First-principles data

gaseous Rh(CH3O)F5 | r2SCAN-D4//ωB97X-D3(BJ) (remark: spin-contaminated; a ground state's spin is unsure) | energy of the quartet relative to the doublet: -21.4 kJ/mol
gaseous Rh(CH3)3F3 | ωB97M-V//ωB97X-D3(BJ) (remark: a species has a lower, rearranged form) | energy of the quartet relative to the doublet: 76.0 kJ/mol